Simulation summary

Task: estimate the PBEsol result for Mg₆TiO₈ (Fm3̄m).
Answer: median energy of optical transitions 9.040 eV